| crystal | space group | theory | calculated band gap [eV] |
|---|---|---|---|
| Ir2Pt2Cu3 | P-1 | HSE | 0.00 |